Simulation summary

With r2SCAN+rVV10, we obtain for triclinic C16H20CoO10 in P-1 an electron density of states mass of 15 m_e, an effective density of conduction states at 300 K of 1.4e+21 per cm³, a distance to the next conduction band of its spin of 0.64 eV, a distance to the conduction bottom of the other spin of 0.68 eV, a hole mass of 35 m_e and a hole density of states mass of 8.6 m_e.
Calculations on CaAl2Si2-type BaCd2As2 in P-3m1 with r2SCAN+rVV10 yield an electron density of states mass of 0.40 m_e, an effective density of conduction states at 300 K of 6.3e+18 per cm³, a distance to the next conduction band of 0.08 eV, a hole mass of 0.35 m_e, a hole density of states mass of 0.71 m_e and an effective density of valence states at 300 K of 1.5e+19 per cm³.
Calculations on rhombohedral ErHBr2 in R3m with r2SCAN+rVV10 yield an electron density of states mass of 4.2 m_e, an effective density of conduction states at 300 K of 2.1e+20 per cm³, a distance to the next conduction band of 0.16 eV, a hole mass of 1.2 m_e, a hole density of states mass of 1.6 m_e and an effective density of valence states at 300 K of 5.3e+19 per cm³.
With r2SCAN+rVV10, we obtain for orthorhombic RbPb2LaCl8 in Pmmm an electron density of states mass of 0.55 m_e, an effective density of conduction states at 300 K of 1e+19 per cm³, a distance to the next conduction band of 0.29 eV, a hole mass of 1.8 m_e, a hole density of states mass of 2.0 m_e and an effective density of valence states at 300 K of 7.1e+19 per cm³.
Calculations on monoclinic Tl2WF6 in P2_1/c with r2SCAN+U yield an electron density of states mass of 13 m_e, an effective density of conduction states at 300 K of 1.2e+21 per cm³, a distance to the next conduction band of its spin of 0.00 eV, a distance to the conduction bottom of the other spin of 0.72 eV, a hole mass of 10 m_e and a hole density of states mass of 6.0 m_e.
With r2SCAN, we obtain for monoclinic Ag3SiP7 in P2_1/m an electron density of states mass of 0.71 m_e, an effective density of conduction states at 300 K of 1.5e+19 per cm³, a distance to the next conduction band of 0.32 eV, a hole mass of 0.66 m_e, a hole density of states mass of 1.2 m_e and an effective density of valence states at 300 K of 3.1e+19 per cm³.
With r2SCAN+rVV10, we obtain for orthorhombic Y3InTe6 in Cmc2_1 an electron density of states mass of 1.2 m_e, an effective density of conduction states at 300 K of 3.3e+19 per cm³, a distance to the next conduction band of 0.13 eV, a hole mass of 0.46 m_e, a hole density of states mass of 1.1 m_e and an effective density of valence states at 300 K of 3.1e+19 per cm³.
Calculations on tetragonal ordered Ba0.5Ca0.5Se in P4/nmm with r2SCAN+rVV10 yield an electron density of states mass of 0.68 m_e, an effective density of conduction states at 300 K of 1.4e+19 per cm³, a distance to the next conduction band of 0.46 eV, a hole mass of 0.89 m_e, a hole density of states mass of 1.7 m_e and an effective density of valence states at 300 K of 5.5e+19 per cm³.
With r2SCAN, we obtain for K2BiNpO6 in Fm-3m an electron density of states mass of 50 m_e, an effective density of conduction states at 300 K of 8.9e+21 per cm³, a distance to the next conduction band of 0.83 eV, a hole mass of 6.7 m_e, a hole density of states mass of 8.5 m_e and an effective density of valence states at 300 K of 6.2e+20 per cm³.
Calculations on monoclinic CsRbBeI4 in P2_1/m with r2SCAN+rVV10 yield an electron density of states mass of 0.36 m_e, an effective density of conduction states at 300 K of 5.5e+18 per cm³, a distance to the next conduction band of 0.19 eV, a hole mass of 1.2 m_e, a hole density of states mass of 4.5 m_e and an effective density of valence states at 300 K of 2.4e+20 per cm³.
With r2SCAN+rVV10, we obtain for TlPuS2 in R-3m an electron density of states mass of 19 m_e, an effective density of conduction states at 300 K of 2.2e+21 per cm³, a distance to the next conduction band of its spin of 0.00 eV, a hole mass of 0.78 m_e, a hole density of states mass of 1.3 m_e and an effective density of valence states at 300 K of 3.7e+19 per cm³.
With r2SCAN+rVV10, we obtain for monoclinic C13H15O4P in P2_1 an electron density of states mass of 4.5 m_e, an effective density of conduction states at 300 K of 2.4e+20 per cm³, a distance to the next conduction band of 0.12 eV, a hole mass of 12 m_e, a hole density of states mass of 8.2 m_e and an effective density of valence states at 300 K of 5.9e+20 per cm³.
With r2SCAN+rVV10, we obtain for monoclinic Tl2SrUS4 in P2/m an electron density of states mass of 2.2 m_e, an effective density of conduction states at 300 K of 8.3e+19 per cm³, a distance to the next conduction band of its spin of 0.12 eV, a hole mass of 2.6 m_e, a hole density of states mass of 3.7 m_e and an effective density of valence states at 300 K of 1.8e+20 per cm³.
Calculations on Na(BF4)2 in C2/m with r2SCAN+rVV10 yield an electron density of states mass of 20 m_e, an effective density of conduction states at 300 K of 2.2e+21 per cm³, a hole mass of 7.6 m_e, a hole density of states mass of 12 m_e, an effective density of valence states at 300 K of 1.1e+21 per cm³ and a distance to the next valence band of its spin of 0.14 eV.
With r2SCAN, we obtain for Na3Y3MnS8 in R-3m an electron density of states mass of 1.1 m_e, an effective density of conduction states at 300 K of 2.9e+19 per cm³, a distance to the next conduction band of its spin of 0.27 eV, a hole mass of 1.1 m_e, a hole density of states mass of 2.4 m_e and an effective density of valence states at 300 K of 9.3e+19 per cm³.
Calculations on trigonal ScWReO8 in P3m1 with r2SCAN+rVV10 yield an electron density of states mass of 5.4 m_e, an effective density of conduction states at 300 K of 3.2e+20 per cm³, a distance to the next conduction band of 0.00 eV, a hole mass of 5.6 m_e, a hole density of states mass of 16 m_e and an effective density of valence states at 300 K of 1.6e+21 per cm³.